First-principles data

Al<sub>3</sub>As<sub>4</sub>Ga<sub>3</sub>Sb<sub>2</sub> [P3m1], Al-site Pb (site 3 of 3), 1 in 12 / r²SCAN / lattice constant a: 4.164 Å / lattice constant c: 20.32 Å / mean distance from the doped site to its 4 nearest neighbours: 2.788 Å / change in volume per atom: 1.857 %